Simulation summary

Zn3InBiSe6 (R3, rhombohedral) by B3PW91 -> computed bandgap 2.4 eV
TiWS2Se2 (P-3m1, trigonal) by r2SCAN+rVV10 -> mean atomic volume 20 Å³ per atom
CsPdC2N2Br (I4/mmm, tetragonal) by DFT (LDA) (remark: doubtful: it relaxed to a cell whose proportions differ from the given one's by over 8%) -> mean atomic volume 23 Å³ per atom
Ca2FeRu3Si2P2 (Cm, monoclinic) by DFT (PBEsol) -> N(E) within ~0.4 eV of EF 0.528 states/eV per atom, E − E(C2 ordering) -2.001 meV per atom